r²SCAN run on (101)-oriented intermetallic Sr3Au2Sn surface (P4/mmm, No. 123), 7.2 Å thin film finished: surface energy = 0.71 J/m²
GGA-PBEsol run on (010)-oriented Ni3AsS surface (Pmc2_1, No. 26), 12.9 Å thin film finished: surface energy = 0.77 J/m²